Calculated properties

HSEsol run on TiZr3O8 (P-43m, #215), +1.6% biaxial strain in the (001) plane, other dimensions held finished: calculated minimum direct band gap = 5.004 eV
DFT (r2SCAN) run on OsHBr6 (C2/m, #12), at 2 GPa finished: maximum spin magnetic moment on a single atom = 1.778 μ_B
hybrid DFT (HSE06) run on Ag10InSn (C2/m), -3% biaxial strain in the (001) plane finished: calculated bandgap energy = 0.00 eV
PET-OMAD-S (machine-learned potential) run on titanium monoselenide (P-6m2, #187) finished: C44 = 122.9 GPa, Poisson's ratio ν_H in the Hill approximation = 0.206, longitudinal acoustic velocity (polycrystalline average) = 6.097 km s⁻¹, polycrystalline transverse sound velocity = 3.709 km s⁻¹, θ_D from elastic constants = 479.5 K
DFT (r2SCAN) run on TaHf3CN3 (Pmm2, #25) (remark: doubtful: the k-mesh, or the interpolation on it, may be too coarse) finished: DOS within ~0.2 eV of E_F = 0.285 states/eV per atom
PET-OMat-S (machine-learned potential) run on Sn2Ge3SiN8 (R3m, #160), -0.75% uniaxial strain along [0001] finished: lattice thermal conductivity (κ_xx + κ_yy + κ_zz)/3 at 300 K = 12.22 W/m·K, in-plane (⊥ c) lattice thermal conductivity at 300 K = 11.47 W/m·K, lattice contribution to the c-axis thermal conductivity at 300 K = 13.74 W/m·K, average lattice thermal conductivity of the isotopically pure crystal at 300 K = 12.74 W/m·K
r²SCAN+D3(BJ) run on ScYGe2O7 (C2, #5) (remark: doubtful: it includes the strain energy of another functional's geometry) finished: formation energy per atom = -2.84 eV per atom
DFT (PBEsol) run on BaSrZnGe (Amm2) finished: K_0 = 29 GPa
hybrid DFT (HSE06) run on ZnMn3C (Pm-3m, #221), +2.4% biaxial strain in the (110) plane finished: frequency of the lowest Γ-point optical mode (negative values denote imaginary frequencies) = 123.3 cm-1
PET-OMAD-S+D3(BJ) (machine-learned potential) run on HgF2 (Pnma), +3% uniaxial strain along [100] finished: energy relative to the unstrained structure = 2.037 meV per atom, uniaxial stress (tension positive) = 1.624 GPa
DFT (PBEsol) run on ZnNbTi2 (I4/mmm, #139) finished: orientationally averaged ρλ figure of merit = 9.376 10⁻¹⁶ Ω m², (ρλ)_ab = 9.605 10⁻¹⁶ Ω m², (ρλ)_c = 8.948 10⁻¹⁶ Ω m², Poisson's ratio ν_H in the Hill approximation = 0.337, longitudinal acoustic velocity (polycrystalline average) = 5.517 km s⁻¹, polycrystalline transverse sound velocity = 2.736 km s⁻¹
DFT (LDA) run on Hf2NbTiCr2N6 (C2, #5) (remark: doubtful: it includes the strain energy of another functional's geometry) finished: formation energy per atom = -1.49 eV per atom
hybrid DFT (HSE06) run on Ni3MnS4 (P-43m, #215) finished: formation energy per atom = -0.25 eV per atom
DFT (r2SCAN) run on Cd2CaRb2Te4 (C2/m, #12) finished: crystallographic density D_x = 4.748 g/cm^3, nearest-neighbor distance averaged over all atoms = 3.064 Å, unit cell dimension a = 17.35 Å, unit-cell edge length b = 4.609 Å, c = 8.754 Å, conventional unit cell angle β = 109.0 deg
SevenNet-l3i5+D3(BJ) (machine-learned potential) run on InAlSe3 (C2/m) finished: formation energy per atom = -0.60 eV per atom
LAK run on AlIn2AsSb2 (Imm2, #44) finished: calculated bandgap energy = 0.65 eV
hybrid DFT (HSE06) run on wurtzite AlN (P63mc), -1.2% biaxial strain in the (10-10) plane finished: calculated bandgap energy = 5.73 eV; vs measured: unstrained AlN (adamantine, P63mc): band gap 6.2 eV (300 K)
MACE-MPA-0 (machine-learned potential) run on LaMgZn2 (Amm2) (remark: doubtful: it relaxed to a cell whose proportions differ from the given one's by over 8%) finished: volume = 23.2 Å³ per atom
r²SCAN+D3(BJ) run on Nb5TiN6 (P-62m, #189) finished: formation energy per atom = -1.47 eV per atom
optB88-vdW run on Bi4Ir4TeSe3 (R3, #146) finished: volume = 23.1 Å³ per atom
DFT (PBEsol) run on GaPdRuZr (F-43m, #216) finished: frequency of the lowest Γ-point optical mode (negative values denote imaginary frequencies) = 141.8 cm-1
DFT (LDA) run on CaBaLi2Sb2 (P-3m1, #164) finished: modulus of rigidity (Hill average) = 31.84 GPa, VRH-averaged elastic modulus E = 75.57 GPa, C11 = 88.32 GPa, C12 = 17.09 GPa, C13 = 21.08 GPa
r²SCAN0+SOC run on SrRbCsSe2O8 (R3m, #160) finished: volume = 16.9 Å³ per atom
r²SCAN+D3(BJ)-ATM run on CdBa2TeO6 (R-3, #148), +3.6% biaxial strain in the (0001) plane finished: static dielectric constant = 18.4